r2SCAN+rVV10 predicts that Fm-3m NiO (100) on top of P-421m BaTe3 (001) has an ideal work of separation of 0.39 J/m², a shortest interfacial contact distance of 2.96 Å and an interface dipole of -0.32 eV. r2SCAN+rVV10 gives R-3m MgAl2Se4 (0001) on top of P63/mmc YSF (0001) an ideal work of separation of 0.38 J/m², a shortest interfacial contact distance of 3.00 Å and an interface dipole of -0.53 eV.